Computed values

[r2SCAN meta-GGA] tetragonal SnNi2Sc2 (space group P4/mbm, No. 127), r2SCAN structure: Sharvin conductance per unit area through the (001) plane = 0.767 ×10¹⁵ S/m², Sharvin conductance per unit area through the (100) plane = 0.440 ×10¹⁵ S/m², Sharvin conductance per unit area through the (110) plane = 0.419 ×10¹⁵ S/m², Sharvin conductance per unit area through the (101) plane = 0.761 ×10¹⁵ S/m², Sharvin conductance per unit area through the (111) plane = 0.739 ×10¹⁵ S/m²
[rev-vdW-DF2] the reaction CH2CHC* → CHCHC* + H* on Mo(110) (remark: this method missed its lab check): energy barrier for the surface reaction from the adsorbed initial state = 0.44 eV
[r²SCAN+rVV10] wurtzite AlN with Ga on 50% of the cation sites, stress-free, one quasi-random Al24Ga24N48 cell, lowest unconstrained path found for polarization reversal in 48 formula units: V_TS per cation = 22.16 Å³, saddle-point c/a ratio = 1.636, computed energy band gap (at the transition state) = 3.21 eV
[r²SCAN+SOC] orthorhombic Pd3S (space group Cmcm, No. 63), r2SCAN structure, axes b < c < a: average carrier speed at the Fermi level = 4.67 ×10⁵ m/s
[PBE0-D3(BJ)] gas-phase reaction PMeCl2 → PCl2 + Me: r(P-C), leaving ligand, reactant geometry = 1.824 Å, sum of Wiberg-Mayer bond orders to the leaving ligand = 0.99, k_rel (relaxed force constant) of the bond undergoing dissociation = 291 N/m, Σq_Bader over the atoms of the leaving ligand, reactant state = -0.45 e, electronic dissociation energy to unrelaxed fragments = 332 kJ/mol
[ωB97M-V/SMD//B3LYP-D4 with no outer waters] aqueous [In(C5HF6O2)(H2O)4]²⁺, octahedral, singlet, ligand bound by 2 carbonyl O; ligand, in any protonation state: hexafluoroacetylacetonate: IAO-derived charge on the indium atom = 1.72 e, intrinsic atomic orbital charge on the hexafluoroacetylacetonate ligand = -0.51 e, average intrinsic atomic orbital (IAO) charge per coordinated water molecule = 0.20 e, net atomic charge of the most positive H from IAO population analysis = 0.452 e
[r2SCAN meta-GGA] a-In–Ga–Zn–O with cation ratio In:Ga:Zn = 10:1:1, 9 non-hydroxyl O atoms (those within 4 Å of the defect) at interstitial H (charge -1; as a hydroxyl; nearest metals In at 2.6 Å, Zn at 2.6 Å, In at 2.7 Å, In at 2.8 Å and Zn at 2.9 Å) (remark: not checked against measurements; a learned potential made the glass; it may ionize in a larger cell; metals trap two of the electrons, and in HSE06 such forms are almost never as stable as charge +1; without the cell's charged background, about 0.2 eV higher per unit of positive charge): initial-state ⟨E_B(defect) − E_B(no defect)⟩ for the O 1s level of the same atoms = -0.12 eV
[HSE06 ΔSCF on r²SCAN+rVV10 geometries] hydroxylated m-HfO2(-111) with terminal and bridging OH coverages of 2.3 and 2.3 nm⁻², surface Hf atom (bonded to 6 O, and to N of the adsorbate; 1.8 Å below the adsorbate-free surface's top heavy atom; one of 2 alike) beside reacted Hf(NMe2)4 (split into C6H18HfN3 (on Hf and O) and C2H7N (with H from the slab, with no bond to the surface)), coverage 0.76 per nm² (remark: its lab check passed, but had no case like this; other products may be lower; less sure for a transition metal in a compound): hafnium 4f7/2 core-electron binding energy shift (ΔCEBE) from the same level in the substrate = 0.00 eV
[rev-vdW-DF2] the reaction CH3CH2CH2CH* → CH3CH2CH2C* + H* on Al-terminated RuAl(100) (remark: this method missed its lab check): energy barrier for the surface reaction from the adsorbed initial state = 1.43 eV
[LAK on r²SCAN geometries] a-In–Ga–Zn–O with cation ratio In:Ga:Zn = 3:1:2, In atom (neighbours O at 2.04, 2.08, 2.08 and 2.14 Å; nearest metal In at 3.24 Å; 4.4 Å from the defect) at an O vacancy (charge +1; the missing O was bonded to 1 In, 1 Ga and 2 Zn; nearest metals In at 1.8 Å, Zn at 2.2 Å, Zn at 2.6 Å, Ga at 3.0 Å and Ga at 3.6 Å) (remark: a learned potential made the glass; this form is never the stable one in HSE06): l = 0 component of the spin population in the atom's PAW augmentation sphere = 0.002 electrons, atomic p spin population (PAW sphere) = 0.001 electrons, d contribution to the atomic spin moment inside the PAW sphere = 0.000 electrons
[PBE0-D3(BJ)/SMD//B3LYP-D4 with 12 explicit outer waters] ligand exchange reaction [Cu(H2O)6]²⁺ + CH5N → [Cu(CH5N)(H2O)5]²⁺ + H2O in water, ligand, in any protonation state: methylamine (remark: the same calculation in ωB97M-V/SMD missed its lab check; the method's mean absolute error on like measurements is 2.2 log units): log₁₀ K_bind (25 °C) = 7.9
[r²SCAN+rVV10//rev-vdW-DF2] CH2OH* dissociation into CH2* and OH* on the Al-terminated θ-CuAl2(001) surface (remark: not checked against measurements): ΔE_rxn (species adsorbed separately) = -2.43 eV
[r²SCAN+rVV10 on r²SCAN geometries] amorphous SiOₓ (x = 1.75) containing one interstitial Na atom, charge +1, Fermi level at mid-gap, mean over cells' lowest sites (remark: not checked against measurements; the glass is a bond-switching model): dissolution energy relative to bulk Na = -1.13 eV, solution energy referenced to the isolated Na atom = -2.27 eV
[r²SCAN+rVV10] otherwise H-covered 4H-SiC(000-1) with bilayer steps, band of the C-H stretch of CH bonded to three Si (one mode per cell) at the reacting site after the step SiH4(g) → SiH3* + H* (at an atom of a step's edge and the lower terrace's nearest (bare Si and bare C); with very narrow terraces), 2.6 nm² cell (remark: the product may have lower forms): d_avg of the bonds involved in the stretching mode = 1.100 Å, longitudinal Cartesian force constant between the bonded atoms = 29.2 eV/Å²
[PBEsol at r²SCAN's lattice] alpha-quartz silicon(IV) oxide, V_Si–H_i complex, charge +1, C1 symmetry, local vibrational mode: the 2nd highest of 3 found about its light atoms, mainly a stretch of O-O (remark: its lab check passed, but had no case like this; further local modes may be missing; may depend on the cell's size and k-points): vibrational frequency in the harmonic approximation = 1604 cm-1
[GGA-PBEsol] AlN(10-10) passivated with one NH2 group on every outermost Al and one H atom on every outermost N, band of the symmetric N-H stretch of hydrogen-bonded NH2 bonded to Al (one mode per cell) at the reacting site after the step N-H* + Hf(NMe2)4 → N-Hf(NMe2)3* + HNMe2, 0.9 nm² cell (remark: the product may have lower forms): d_avg of the bonds involved in the stretching mode = 1.031 Å
[r2SCAN meta-GGA] cubic ruthenium monosilicide (RuSi) (space group Pm-3m, No. 221) (remark: not checked against measurements): bulk ballistic conductance per unit area along [100] at 300 K = 0.433 ×10¹⁵ S/m²
[DFT-LDA] wurtzite-structure GaN with 16.7% of its cation sites occupied by In, (0001) film at -3% biaxial strain, one quasi-random Ga40In8N48 cell (remark: the same calculation in r2SCAN+rVV10 missed its lab check): ε∞ (E ⊥ c) = 5.81, optical dielectric constant along the c-axis = 6.28
[RPBE on rescaled rev-vdW-DF2 geometries] I_Nb in NbSi2(10-12) (Si-terminated, site depth 0.7 Å), I relaxes off the site (remark: the same calculation in rev-vdW-DF2 missed its lab check on pure metals; a host atom moved far off its site; reference state: a host atom moved far off its site): solute segregation energy (zero at the corresponding site 4.1 Å deep, negative where this site is more stable) = -5.61 eV
[PBEsol on rescaled r²SCAN geometries] cubic AlOs (space group Pm-3m, No. 221), B at a vacancy trap on the Al sublattice (remark: not checked against measurements; the lone vacancy reconstructs, with one Os atom moved from its own site to a site of Al): log₁₀(N_vac/N_host) for a trapped B fraction of 0.5 at T = 100 °C = -31.4, log₁₀(N_vac/N_host) for a trapped B fraction of 0.5 at T = 400 °C = -17.5, log₁₀(N_vac/N_host) for a trapped B fraction of 0.5 at T = 800 °C = -11.1
[rev-vdW-DF2] ZrS2 on H-MoTe2 (antiparallel heterobilayer, AbA AcB stacking), sites lettered from the bottom, anions in capitals, strained to a common lattice (remark: not checked against measurements; rough, as the gap is nearly or fully closed): electrostatic potential step Δφ across the slab (vacuum above minus below) = -455.6 mV
[transition-state theory on r²SCAN+rVV10] H-terminated Si(001)-(2×1) except at the reaction site, reaction SiH2Cl* + H* → SiH2* + HCl(g) (elimination from an adsorbed fragment; the group's Cl leaves with the other site's H, and its Si atom bonds to that site) at neighbouring atoms of two dimers in one row (Si-SiH2Cl and Si-H), 2.36 nm² cell (remark: not checked against measurements): log10 k (s⁻¹) for barrier crossing from the initial state of the path, 400 °C = -7.7, log10 k (s⁻¹) for barrier crossing from the initial state of the path, 600 °C = -2.9, log10 k (s⁻¹) for barrier crossing from the initial state of the path, 800 °C = 0.2, log10 k (s⁻¹) for barrier crossing from the initial state of the path, 1000 °C = 2.3
[LAK on r²SCAN geometries] a-In–Ga–Zn–O with cation ratio In:Ga:Zn = 1:4:1, O atom (bonded to 1 In and 2 Ga; 3.20 Å from the defect) at an O vacancy (charge 0; the missing O was bonded to 3 Ga; nearest metals Ga at 1.5 Å, Ga at 1.7 Å, Ga at 2.3 Å, Ga at 3.1 Å and Zn at 3.1 Å) (remark: such values missed their lab check; a learned potential made the glass): ¹⁷O quadrupole coupling constant (C_Q) = 5.62 MHz
[r²SCAN with HSE06 band edges] cubic diamond (carbon), substitutional vanadium impurity (remark: this method missed its lab check on levels): ZPL (h⁺ capture at q = -1) = 3.09 eV, d_FC (hole capture, initial charge state -1) = 0.06 eV, emission FWHM at 300 K for hole capture in charge state -1 = 0.13 eV
[r²SCAN+rVV10] rutile TiO2 with 3 Ti replaced by Ga and 3 by Ta in a supercell of 8 formula units, one quasi-random cell, stress-free, space group Imm2, the ideal rutile cell's axes a ≤ b (remark: not checked against measurements; undoped rutile TiO2 comes out much too soft; includes local shifts around the defects): mean Ti polar displacement ⟨u_a⟩ = 0.000 Å, site-averaged Ti polar displacement δ_b = 0.000 Å, avg. Ti polar shift ∥ c = 0.118 Å, ionic polarisation using formal charges = 4.3 μC/cm²
[r²SCAN+rVV10] bare Pt(111), Cl atom (in Cl2MoO; bonded to Mo; one of 2 alike) of the adsorbed product of the step MoO2Cl2 → MoOCl2* + O*, coverage 0.94 per nm² (remark: the program warned about the relaxation's electronic state; the product may have lower forms): d(Cl–Mo) = 2.28 Å, vertical position with respect to the top non-H surface atom prior to adsorption = 3.0 Å
[LAK on r²SCAN geometries] a-In–Ga–Zn–O with cation ratio In:Ga:Zn = 2:2:1, O atom (bonded to 2 In and 1 Ga at 1.81 to 2.24 Å), defect-free, quenched sample 5 (remark: such values missed their lab check; a learned potential made the glass): ¹⁷O quadrupole coupling constant (C_Q) = 4.38 MHz
[scalar-relativistic Hartree-Fock] single gas-phase pair of neutral Co and Y atoms, lowest electronic state found, relative to the separate atoms (remark: not checked against measurements): pair potential V(r) at r = 1.2 Å = 40.91 eV, pair potential V(r) at r = 1.3 Å = 26.54 eV, pair potential V(r) at r = 1.4 Å = 17.95 eV, pair potential V(r) at r = 1.5 Å = 13.01 eV, pair potential V(r) at r = 1.6 Å = 10.20 eV, pair potential V(r) at r = 1.8 Å = 6.031 eV
[optB88-vdW//rev-vdW-DF2] CH3CHCH2(a) → CH3CHCH(a) + H(a) on the Ru(10-11) facet (remark: not checked against measurements): ΔE_rxn (species adsorbed separately) = -0.29 eV
[ωB97X-D3(BJ)] gaseous GaH2(OSiMe3)⁺, doublet, cation of: dihydrido(trimethylsiloxo)gallium: energy of zero-point vibrations = 3.454 eV
[transition-state theory on rev-vdW-DF2//r²SCAN+rVV10] β-Si3N4(0001) with mixed OH/NH termination (6.0 and 6.0 groups per nm², respectively), reaction N-H* + Hf(NMe2)4 → N-Hf(NMe2)3* + HNMe2 (Hf(NMe2)4 = tetrakis(dimethylamido)hafnium) at a full inhibitor layer of bis(dimethylamino)dimethylsilane (bound by SiMe2(NMe2)2 + H* → SiC4H12N* + C2H7N; 2.0 per nm²), 1.50 nm² cell, gas at 10 Pa (remark: not checked against measurements; a surface atom is drawn up, over an unknown barrier; from a constrained structure, not a true saddle; other bonds change too; the slab has a lower form; with estimated vibrations): base-10 logarithm of the unimolecular rate constant from the adsorbed state in s⁻¹ at 250 °C = -36.7
[LAK ΔSCF on r²SCAN geometries] a-In–Ga–Zn–O with cation ratio In:Ga:Zn = 5:1:3, O atom (neighbours Zn at 1.92 Å (which has 5 O), Zn at 2.04 Å (4 O), In at 2.17 Å (5 O), In at 2.18 Å (6 O); 2.52 Å from the defect) at interstitial H (charge -1; as H on metal; nearest metals In at 1.9 Å, In at 2.1 Å, Ga at 2.2 Å, Zn at 3.0 Å and Zn at 3.1 Å) (remark: not checked against measurements; a learned potential made the glass; usually not the lowest form at this charge; without the cell's charged background, about 0.2 eV higher per unit of positive charge): O 1s core-level binding energy shift relative to the O average in the defect-free film = -0.11 eV